gaseous TeOCl, name: chlorooxotellurium | B2GP-PLYP-D3(BJ)//ωB97X-D3(BJ) (remark: not checked against measurements) | vertical ionization energy: 8.96 eV | adiabatic IP: 8.98 eV | VEA: 1.95 eV
NiSi₂ (Fm-3m), free-standing 1.02 nm diameter [110] nanowire, 24 atoms per unit cell, composition Ni₈Si₁₆, T = 300 K, transport along the wire axis | r2SCAN (remark: not checked against measurements) | ballistic-limit conductance (chemical potential shift Δμ = -0.2 eV): 5.89 G₀ | ballistic-limit conductance (chemical potential shift Δμ = -0.1 eV): 5.79 G₀ | ballistic-limit conductance (chemical potential shift Δμ = +0.1 eV): 6.38 G₀ | ballistic-limit conductance (chemical potential shift Δμ = +0.2 eV): 6.28 G₀